[r²SCAN+rVV10] trigonal Te (P3121): theoretical band gap = 0.31 eV; vs lab value: band gap 0.33 eV (hexagonal)
[DD-RSH-CAM with spin-orbit coupling] tetragonal Rb₂PoI₆ (I4/m): theoretical band gap = 2.17 eV
[r²SCAN+U] orthorhombic Y₂MnInO₆ (Pmc2₁): theoretical band gap = 2.11 eV
[HSE06] trigonal Cs₄Ag₄Te₃Cl₂ (P3m1): theoretical band gap = 1.21 eV
[HSE06] cubic Na₄SiO₄ (P4̄3n): theoretical band gap = 5.46 eV
[r²SCAN+rVV10] monoclinic TlP (P2₁/c): theoretical band gap = 0.00 eV
[PBE] monoclinic CsCrCl₃ (C2/c): theoretical band gap = 0.77 eV
[r²SCAN+U] orthorhombic Fe₂AuF₃ (Imm2): theoretical band gap = 0.30 eV